Computed values

C5 Ge1 Si4 Sn2 (Pmm2, No. 25), at 5 GPa / HSE06 hybrid DFT / electronic DOS in a window of about ±0.4 eV centered on the Fermi energy 0.050 states/eV per atom
Au1 Mg3 Rh4 (P4/mmm, No. 123) / r2SCAN meta-GGA / electronic DOS in a window of about ±0.4 eV centered on the Fermi energy 0.822 states/eV per atom
B6 La1 Ru12 (R3̄m, No. 166) / OFR2 / electronic DOS in a window of about ±0.4 eV centered on the Fermi energy 0.752 states/eV per atom
Fe2CoMn3 (P2/m), -0.5% biaxial strain in the (010) plane / r2SCAN meta-GGA (remark: doubtful) / electronic DOS in a window of about ±0.4 eV centered on the Fermi energy 1.090 states/eV per atom / maximum atom-resolved spin moment 2.555 μB
NiCo (Pmma), at 9 GPa / DFT (PBEsol) / electronic DOS in a window of about ±0.4 eV centered on the Fermi energy 1.064 states/eV per atom / DOS spin polarization near EF -69.64 % / maximum atom-resolved spin moment 1.659 μB [expt.: NiCo (Fm-3m) at ambient pressure: ordered moment 1.8 μB (for Co, neutron diffraction)]
Ge1 Ni4 Ti1 Zn2 (P4/mmm, No. 123), P4/mmm order with 33% unlike pairs / DFT (PBEsol) / electronic DOS in a window of about ±0.4 eV centered on the Fermi energy 0.675 states/eV per atom / energy measured from that of the P4/mmm ordering with an unlike-pair fraction of 100% -43.49 meV/atom
Co6 W7 (R3̄m, No. 166), +2.4% biaxial strain in the (10-10) plane, other dimensions held / DFT (PBEsol) / electronic DOS in a window of about ±0.4 eV centered on the Fermi energy 0.964 states/eV per atom / total energy per atom referenced to zero strain 31.39 meV/atom / average in-plane stress (tensile positive) 15.38 GPa
Pd2AuTl (P42/mmc) / DFT-LDA / electronic DOS in a window of about ±0.4 eV centered on the Fermi energy 0.383 states/eV per atom